First-principles data

| crystal | case | method | remark | result |
|---|---|---|---|---|
| one He atom on free-standing monolayer 1H-MoSe2 with O in place of one Se of the upper face | at the transition state for passing through | r2SCAN+rVV10 | - | calculated Γ-point band gap (81-atom sheet supercell) 0.84 eV |
| one B atom on free-standing monolayer 1H-WS2 with two S vacancies, one in each face and as close as they can be | at the transition state for passing through | r2SCAN+rVV10 | bonds of the sheet break open | calculated Γ-point band gap (79-atom sheet supercell) 0.34 eV |
| one Ar atom on free-standing monolayer 1H-MoS2 with a double S vacancy spanning both faces at minimum separation | at the physisorption minimum | HSE06-D3(BJ) on r2SCAN+rVV10 geometries | - | calculated Γ-point band gap (79-atom sheet supercell) 1.69 eV |
| atomic silicon (one atom) on a freestanding monolayer h-BN nanosheet with a single B-site vacancy | at its landing site | r2SCAN+rVV10 | - | calculated Γ-point band gap (71-atom sheet supercell) 2.38 eV |
| one Ne atom on free-standing pristine monolayer InSe | in its physisorption well | HSE06-D3(BJ) on r2SCAN+rVV10 geometries | - | calculated Γ-point band gap (64-atom sheet supercell) 2.51 eV |
| free-standing 1H-WSe2 monolayer with one top-face Se monovacancy and a single H atom on the sheet | from-below landing configuration | r2SCAN+rVV10 | - | calculated Γ-point band gap (80-atom sheet supercell) 0.61 eV |